{"compound": "Mg2Sc6N", "space_group": "#225", "system": "neutral Mg-on-Sc antisite defect, cell size N_atoms = 36", "method": "r2SCAN+D3(BJ)-ATM", "near-Fermi-level density of states (DOS, window half-width ≈ 0.4 eV) [states/eV per atom]": 0.918}
{"compound": "TiMnO4", "space_group": "P2/c", "method": "HISS", "remark": "not the ground state", "largest local magnetic moment (spin contribution) [μB]": 2.764}